compound  space group  case  theory  density of states within about 0.4 eV of the Fermi level [states/eV per atom]
SnInTi₄C₂  P6̄m2  Zn_In center, 1 out of 4  mTASK  0.346